Simulation summary

With optB88-vdW, we obtain for the neutral F vacancy in rhombohedral LuYSe2F2 (R-3m, rhombohedral) (supercell size: 24 atoms, reference: pure elements) (remark: doubtful: it includes the strain energy of another functional's geometry) a formation energy of 5.91 eV. With LAK, we obtain for a neutral As-on-P antisite defect (AsP) in Al$_{4}$SbPAs$_{2}$ (#6) (32-atom host supercell, chemical potentials taken from the elemental phases) (remark: doubtful: it includes the strain energy of another functional's geometry) a formation energy of 0.26 eV. Calculations on the neutral N vacancy (VN) (next to 6 Hf) in NbHfN$_{2}$ (#164) (32-atom host supercell, chemical potentials taken from the elemental phases) with MACE-MPA-0 (machine-learned potential) yield a formation energy of 2.99 eV. Calculations on the neutral C vacancy (VC) (site 2 of 6) in HfSiC$_{2}$ (#156) (36-atom host supercell, chemical potentials taken from the elemental phases) with RPBE (remark: doubtful: it includes the strain energy of another functional's geometry) yield a formation energy of 2.01 eV. With LDA, we obtain for a neutral Ga vacancy (site 1 of 2) in gamma-GaSe (R3m) (under -1% of biaxial strain in the (0001) plane, 28-atom cell, Ga-rich) (remark: doubtful: it includes the strain energy of another functional's geometry) a formation energy of 2.58 eV. With PET-MAD-S 1.6 (machine-learned potential), we obtain for the neutral C vacancy (VC) (4-fold site) in WSiC$_{2}$ (#160) (28-atom host supercell, chemical potentials taken from the elemental phases) a formation energy of 0.59 eV. Calculations on the neutral Pb vacancy (VPb) (site 4 of 5) in Ti$_{4}$HfPb$_{5}$O$_{15}$ (#8) (25-atom host supercell, chemical potentials taken from the elemental phases) with r2SCAN+rVV10 (remark: doubtful: it includes the strain energy of another functional's geometry) yield a formation energy of 5.86 eV. Calculations on the neutral Sb vacancy (VSb) in Sb$_{2}$Te$_{3}$ (antimony telluride) (#166) (supercell size: 35 atoms, chemical potential limit: Sb-rich) with PBE+D3(BJ) yield a formation energy of 1.58 eV. With PBE, we obtain for a neutral W self-interstitial (W$_\text{i}$) in W$_{4}$S$_{5}$Se$_{3}$ (#6) (24-atom host supercell, chemical potentials taken from the elemental phases) (remark: doubtful: it includes the strain energy of another functional's geometry) a formation energy of 4.61 eV. With PET-OMAD-S (machine-learned potential), we obtain for the neutral Ti vacancy (VTi) in TiZrN$_{2}$ (#59) (32-atom host supercell, chemical potentials taken from the elemental phases) a formation energy of 3.66 eV. With r2SCAN+rVV10, we obtain for the neutral Te vacancy (VTe) (next to 1 Bi and 5 Sb) in BiSb$_{3}$Se$_{2}$Te$_{4}$ (#1) (30-atom host supercell, chemical potentials taken from the elemental phases) (remark: doubtful: it includes the strain energy of another functional's geometry) a formation energy of 1.56 eV. With AM05, we obtain for a neutral Zr vacancy (6-fold site) in Zr4Ru2N (Fd-3m) (28-atom cell, from the pure elements) (remark: doubtful: it includes the strain energy of another functional's geometry) a formation energy of 3.61 eV. With MACE-MPA-0 (machine-learned potential), we obtain for the neutral vanadium vacancy (Vac$_\text{V}$) in NiVSi (#216) (24-atom host supercell, chemical potentials taken from the elemental phases) a formation energy of 1.18 eV. Calculations on the neutral O vacancy (VO) (3-fold site) in kyawthuite (bismuth antimonate) (36-atom host supercell, chemical potentials taken from the elemental phases) with SevenNet-l3i5 (machine-learned potential) yield a formation energy of 2.87 eV. Calculations on the neutral Mo vacancy (VMo) (site 3 of 4) in Mo$_{2}$TiSiC$_{4}$ (#156) (48-atom host supercell, chemical potentials taken from the elemental phases) with r²SCAN yield a formation energy of 2.20 eV. With MACE-MPA-0 (machine-learned potential), we obtain for the neutral O vacancy (VO) (next to 1 Ge and 2 Mg) in MgGeO$_{3}$ (magnesium metagermanate) (#12) (30-atom host supercell, chemical potentials taken from the elemental phases) a formation energy of 3.97 eV.